Computed values

Formula & Symmetry & Method & Result \\
\hline
FePSe & P21/c & r2SCAN meta-GGA & elastic stiffness C11 327 GPa; elastic stiffness C12 55.7 GPa; elastic stiffness C13 54.5 GPa; elastic stiffness C22 382 GPa; elastic stiffness C23 43.4 GPa; elastic stiffness C33 340 GPa \\
AgPb$_5$Br$_{12}$ & C2/m, monoclinic & r2SCAN+rVV10 & bromine 4p band centre (filled states only, valence band top at zero) -1.74 eV \\